Calculated properties

Compound, Symmetry, Case, Theory, Distance of the one-shot GW band gap from 1.7 eV [eV]
chalcopyrite cadmium germanium diphosphide, -, start: r²SCAN, derived from G0W0 from r²SCAN, 0.05
MoS2 (molybdenum(IV) sulfide), "P-6m2, no. 187", start: r²SCAN, derived from G0W0 from r²SCAN, 0.03